Calculated properties

Q: What does r2SCAN give for FePt6Cu5 (Immm)?
A: The Fermi-level DOS projected onto Fe 3d orbitals (per eV per Fe atom) is 0.35, the Fermi-level DOS projected onto Pt 5d orbitals (per eV per Pt atom) is 0.41 and the Fermi-level DOS projected onto Cu 3d orbitals (per eV per Cu atom) is 0.23.

Task: estimate the r2SCAN result for ZrPt6Cu5 (Cmmm).
Answer: Fermi-level DOS projected onto Zr 4d orbitals (per eV per Zr atom) 0.28, Fermi-level DOS projected onto Pt 5d orbitals (per eV per Pt atom) 0.31 and Fermi-level DOS projected onto Cu 3d orbitals (per eV per Cu atom) 0.16